First-principles data

We ran r2SCAN+rVV10 on the reaction MoO2Cl2 → MoO2Cl* + Cl* at a full inhibitor layer of bis(dimethylamino)dimethylsilane (bound by SiMe2(NMe2)2 → SiC4H12N* + C2H6N*; 1.3 per nm²) on bare cubic-phase TaN(100) with a distortion (cell footprint 1.54 nm²) (remark: not checked against measurements; from a constrained structure, not a true saddle; its electronic state is in doubt; the ideal slab's distortion is peculiar to this cell) and found that its E_TS relative to the separated reactants is -6.02 eV and its ΔE_TS = E_TS(with inhibitor) − E_TS(without inhibitor), best site on each surface is -0.09 eV.
When the reaction O-H* + ZnEt2 → O-ZnEt* + C2H6 (ZnEt2 = diethylzinc) at a full inhibitor layer of aniline (bound by aniline + OH* → C6H6N* + H2O; 4.5 per nm²), less one molecule per cell, on a-Al₂O₃ slab with 7.2 surface OH per nm² (cell footprint 1.11 nm²) is calculated with rev-vdW-DF2//r2SCAN+rVV10 (remark: not checked against measurements; one patch of a glass that a learned potential made; the slab has a lower form), the E_TS relative to the separated reactants is 0.52 eV, the ΔE_TS = E_TS(with inhibitor) − E_TS(without inhibitor), best site on each surface is 0.94 eV, the ΔE_rxn (separated reactants → adsorbed products) is -1.05 eV and the overall energy change of reaction from isolated reactants to isolated products is -1.34 eV.
When the reaction [C6H6N]* + Hf(MeCp)2Me2 → Me* + [C6H6N]Hf(MeCp)2Me* (Hf(MeCp)2Me2 = dimethylbis(methylcyclopentadienyl)hafnium) at a full inhibitor layer of aniline (bound by aniline → C6H6N* + ½ H2; 2.7 per nm²) on clean W(110) surface (cell footprint 1.48 nm²) is calculated with r2SCAN+rVV10 (remark: not checked against measurements), the E_TS relative to the separated reactants is 0.19 eV, the activation energy from the adsorbed state is 1.08 eV and the ΔE_rxn (separated reactants → adsorbed products) is -1.07 eV.
When the reaction [C4H9S]* + Ru(EtCp)(NC4H4) → EtCp* + [C4H9S]Ru(NC4H4) (Ru(EtCp)(NC4H4) = (ethylcyclopentadienyl)(pyrrolyl)ruthenium) at a full inhibitor layer of butanethiol (bound by BuSH → C4H9S* + ½ H2; 6.1 per nm²), less one molecule per cell, on bare Cu(111) (1.48 nm² cell) is calculated with r2SCAN+rVV10 (remark: not checked against measurements; an inhibitor lifts off the surface, over an unknown barrier; an unconfirmed saddle; includes a rearrangement of the surface; the top may be a constrained point on the way into the layer), the E_TS relative to the separated reactants is 2.02 eV and the activation energy from the adsorbed state is 2.64 eV.